| Crystal | Symmetry | Method | Remark | net spin moment [Bohr magnetons per atom] |
|---|---|---|---|---|
| CsFeO₂ | Cc, monoclinic | r2SCAN+U | - | 0.0 |
| ThCoIrSi₂ | P4/nmm, tetragonal | r2SCAN | - | 0.0 |
| Sr₂EuBiO₆ | R3̄, rhombohedral | r2SCAN+rVV10 | the magnetic order is undecided | 0.6 |
| Li₄SiO₄ | P4₂/nmc, tetragonal | HSE06 | - | 0.0 |
| AgTaF₆ | Fm3̄m, cubic | PBE | - | 0.0 |
| Na₄TeO₅ | P1̄, triclinic | r2SCAN | - | 0.0 |
| RbSbCl6 | C2/c | PBE | - | 0.0 |
| Lu₃Ni₂TaO₉ | P2₁/c, monoclinic | r2SCAN+U | - | 0.0 |
| SrCa₂N₂ | P3̄m1, trigonal | r2SCAN | - | 0.0 |
| Na₂HgPdF₆ | P2₁/c, monoclinic | r2SCAN | - | 0.0 |
| MnCrSbO₆ | P312, trigonal | r2SCAN | - | 0.0 |
| Cs₂MnCl₄F₂ | I4/mmm, tetragonal | r2SCAN+rVV10 | - | 0.0 |
| GaBS3 | P61 | HSEsol | - | 0.0 |
| monoclinic Ga₂Se₃ | - | rev-vdW-DF2 | - | 0.0 |
| Mn₅Cl₆ | P3̄1m, trigonal | r2SCAN | - | 0.5 |
| Ge₄As₂Te₇ | R3m, rhombohedral | r2SCAN+D4 | - | 0.0 |
| MnO₂ | I4₁/amd, tetragonal | r2SCAN | - | 0.0 |
| BaPt₂Cd₄ | P4₂/mnm, tetragonal | r2SCAN | - | 0.0 |
| Li2BaGeSe4 | I-42m | HSEsol | - | 0.0 |
| BaMn₂Si₂ | I4/mmm, tetragonal | r2SCAN+rVV10 | - | 0.0 |
| RbNaHfF₆ | Cmcm, orthorhombic | r2SCAN | - | 0.0 |
| RbFe3Ni2As2 | R-3m | r2SCAN | - | 1.2 |
| Ba₂(SeO₃)(SeO₄) | Pm, monoclinic | r2SCANh | - | 0.0 |
| As₂SO₆ | P2₁2₁2, orthorhombic | r2SCAN+rVV10 | - | 0.0 |